{"compound": "a-ZrO₂-coated a-Al₂O₃", "system": "O atom (bonded to 3 Zr at 2.02 to 2.12 Å; 2.7 Å from the defect's centre; 4.3 Å into the amorphous ZrO2 from the interface) at an O vacancy (charge +1; spin moment 1 μB; 5.6 Å into the amorphous ZrO2 from the interface) in a stack", "method": "PBEsol ΔSCF on HSE06 geometries", "remark": "atoms' shifts narrowly missed their lab check; one small model of the interface; includes a wider rearrangement of the stack", "initial-state part of the O 1s shift (relative to the mean line inside the amorphous ZrO2 without the defect) [eV]": -0.11, "final-state (screening) part of the O 1s shift (relative to the mean line inside the amorphous ZrO2 without the defect) [eV]": -0.04}
{"compound": "hydroxylated hexagonal La₂O₃(0001) (10.0 OH/nm²)", "system": "surface O atom (bonded to 3 La, and to Al of the adsorbate; 0.7 Å below the adsorbate-free surface's top heavy atom) beside the adsorbed product of the step O-H* + AlMe2Cl → O-AlMeCl* + CH4, surface coverage 0.83 nm⁻²", "method": "r2SCAN ΔSCF on r2SCAN+rVV10 geometries", "remark": "its lab check passed, but had no case like this; one of several forms of this termination; the surface is metastable, as it has a lower form; the substrate's O line converged slowly; the product may have lower forms", "initial-state part of the O 1s shift (relative to the substrate's own line) [eV]": 0.19}
{"compound": "SiO2 on relaxed Si0.25Ge0.75(001)", "system": "O atom (bonded to 2 Si at 1.62 to 1.67 Å with an angle of 119°; 3.1 Å from the defect's centre; 0.4 Å into the amorphous SiO2 from the interface) at a Ge dangling bond (backed by two Si and one Ge) (charge 0; spin moment 1 μB; 1.4 Å into the Si0.25Ge0.75 from the interface) in a stack", "method": "PBEsol ΔSCF on HSE06 geometries", "remark": "atoms' shifts narrowly missed their lab check; one small model of the interface; the alloy is an ordered stand-in", "initial-state part of the O 1s shift (relative to the same atom without the defect) [eV]": -0.01, "final-state (screening) part of the O 1s shift (relative to the same atom without the defect) [eV]": -0.04}